Crystal & Symmetry & lab value & Functional & Remark & E_form [eV atom⁻¹] \\
\hline
monoclinic ordered Ta0.5Nb0.5Au5 & C2/m & - & PBEsol & - & 0.0 \\
Ta2Mo2S7Se & P3m1 & - & HSE06 & doubtful: it includes the strain energy of another functional's geometry & -0.8 \\
rhombohedral calcium hafnium oxide (CaHfO3) & R3c & CaHfO3 (Pnma): formation enthalpy = -3.687 eV/atom (298 K) & WC & - & -3.7 \\
monoclinic indium orthoniobate (InNbO4) & C2/m & - & r²SCAN & - & -2.5 \\
monoclinic K2RbSc3S6 & Cm & - & PBEsol & - & -1.8 \\
Ga5P4As & R3m & - & PET-OMat-S (machine-learned potential) & - & -0.4 \\
tetragonal Mg2Os2P & P4/mbm & - & TM & - & -0.1 \\
orthorhombic In2Ga2N3Sb & Amm2 & - & PET-MAD-S 1.6 (machine-learned potential) & - & 0.1 \\
rhombohedral TaMo2CrO6 & R3 & - & r2SCAN+rVV10 & doubtful & -2.1 \\
triclinic BaCu2TiO3Se & P1 & - & rev-vdW-DF2 & doubtful: it includes the strain energy of another functional's geometry & -1.9 \\
cubic Ag3NbS4 & I-43m & - & r²SCAN & - & -0.5 \\
InTiPt6 & P4/mmm & - & HSE06 & - & -0.8 \\
tetragonal Rh3Al2In & P4/mmm & - & r²SCAN & - & -0.9 \\
rhombohedral Mg2Zn5O7 & R3m & - & r2SCAN-L & doubtful: it includes the strain energy of another functional's geometry & -1.9 \\
YIr3B2 & P6/mmm & - & PET-OMat-S (machine-learned potential) & - & -0.7 \\
monoclinic HfZrTaNbGe2 & C2/c & - & SevenNet-l3i5 (machine-learned potential) & - & -0.6 \\
orthorhombic ordered Sc0.4Ga0.6N & Imm2 & - & PET-MAD-S 1.6 (machine-learned potential) & - & -1.1 \\
orthorhombic CaCl2 & Pnnm & formation enthalpy = -190 kcal/mol & PBEsol & - & -2.4 \\
trigonal IrPtCu2Al4 & P3m1 & - & PET-OMat-S (machine-learned potential) & - & -0.6 \\
defect chalcopyrite manganese gallium sulfide & - & - & AM05 & doubtful: it includes the strain energy of another functional's geometry & -0.6 \\
monoclinic SrNi3ZnAl & P2/m & - & BLYP & - & -0.4 \\
BaPdNiGa & R3m & - & LDA & - & -0.5 \\
HfZr2VN4 & Pmmm & - & SevenNet-0 (machine-learned potential) & - & -1.5 \\
cubic MgSc2Ga & Fm-3m & - & PBEsol & - & -0.4 \\